Computed values

Calculations on Os1 Ta8 [I4/mmm] with Eliashberg theory (on r²SCAN's linear response, with PBEsol's spin-orbit correction) yield a coherence length ξ of the defect-free superconductor of 151.6 nm, a product λ⟨ω²⟩ of EPC constant and mean square phonon frequency in r2SCAN, with any SOC correction of 151 meV² and a logarithmic moment ω_log of the Eliashberg spectral function at the r2SCAN level, after any spin-orbit correction of 13.6 meV.